First-principles data

formula  symmetry  case  method  remark  electron effective mass [m_e]
GeSi2N4  No. 6  uniaxially strained by -3% along [100]  PBEsol  -  0.43
ordered Si0.5Ge2.5N4  No. 6  ε_biax = -0.75% in the (010) plane  LDA  -  0.32
Mg4S2SeTe  Cmmm  -  PBEsol  -  0.28
LaScO3  C2/m  at 12 GPa  LDA  doubtful  1.27
Zn2VAsO7  No. 12  ordered, space group C2/m, 100% unlike pairs  PBE+U  -  2.81
Pb2AlBiO6  Fm-3m  at 12 GPa  GLLB-SC  doubtful: the differences between the cells may be largely numerical noise or rounding  0.35
HfGeO4  P-4m2  -  mBJ  -  0.36
hafnium silicate (HfSiO4)  No. 164  -  PBEsol  -  0.81